Simulation summary

HSEsol run on pyrite-type IrO₂, Se-for-Ir substitution, 1-in-16 replacement finished: density of states within about 0.4 eV of the Fermi energy = 0.427 states/eV per atom